We ran revPBE+D3(BJ) on In2CO in P3m1, trigonal and found that its calculated Eg is 0.00 eV.
We ran PBE on the SnGe (110) surface in F-43m, cubic (4.3 Å thick hydrogen-passivated film) and found that its calculated Eg is 1.50 eV.
When NbPt2 in Immm is calculated with PBE, the calculated Eg is 0.00 eV.
When Ga0.5In0.5Sb (alloy, F-43m) is measured, the band gap is 0.34 eV. We ran WC on InGaSb2 in P3m1, trigonal and found that its calculated Eg is 0.00 eV.
We ran PBEsol on the Mg4S2SeTe (11-20) surface in P3m1, trigonal (6.3 Å slab) and found that its calculated Eg is 2.57 eV.
When the Ti2SiGe (100) surface in C2/m, monoclinic (8.7 Å slab) is calculated with WC, the calculated Eg is 0.00 eV.
When SnGeO4 in I41md, tetragonal is calculated with PBEsol, the calculated Eg is 1.03 eV.
We ran HSEsol on the CdHgTe2 (100) surface in Pmn21, orthorhombic (6.9 Å slab) and found that its calculated Eg is 2.11 eV.